Calculated properties

BaPdBi2 (Cmcm, orthorhombic); r2SCAN+rVV10; width of the photon-energy range with hyperbolic dispersion 0.00 eV; mean imaginary part of the interband dielectric function from 800 to 2500 nm 26
Rb2PaF6 (P42/mnm); r2SCAN shifted to the HSE06 gap; n⊥c (λ = 589 nm) 1.40; c-axis refractive index at 589 nm 1.42
Ca2Au4SnGe3 (P-4m2, tetragonal); r2SCAN; unscreened intraband plasma energy 5.17 eV; lowest plasmon energy ħω_pl 13.11 eV; localized surface plasmon resonance quality factor −ε1/ε2 at 633 nm 0.23; solar absorptance of an opaque sample 38 %; fraction of daylight transmitted by a 10-nm-thick film 37 %; width of the photon-energy range with hyperbolic dispersion 0.00 eV
Na3PtPu3S8 (R-3m, rhombohedral); r2SCAN shifted to the HSE06 gap; calculated optical absorption onset relative to Eg 0.21 eV; direct absorption onset at α = 10 μm⁻¹ 1.99 eV; α at 589 nm (direct transitions only) 15 per μm; photovoltaic efficiency limit of a 0.5 μm film from direct optical transitions 24.4 %
HgPtO2 (R-3m, rhombohedral); r2SCAN; ε2^inter(3 eV) 6.9; ε2^inter(5 eV) 6.2
MnZnAl2 (I-4m2, tetragonal); r2SCAN; elastic stiffness constant C11 161 GPa; elastic stiffness constant C12 61.6 GPa; elastic stiffness constant C13 57.6 GPa; elastic stiffness constant C33 204 GPa; elastic stiffness constant C44 89.8 GPa; elastic stiffness constant C66 97.6 GPa
Li2Ta3N5 (C2/m, monoclinic); r2SCAN; elastic stiffness constant C11 395 GPa; elastic stiffness constant C12 128 GPa; elastic stiffness constant C13 127 GPa; elastic stiffness constant C22 630 GPa; elastic stiffness constant C23 132 GPa; elastic stiffness constant C33 498 GPa
BaV3(BO3)4 (P1, triclinic); r2SCAN+U; effective hole mass 10° away from the [10−1] direction 6.9 m_e; effective mass of holes at 7° to the ac-plane normal 16 m_e; effective hole mass 13° away from the [101] direction 27 m_e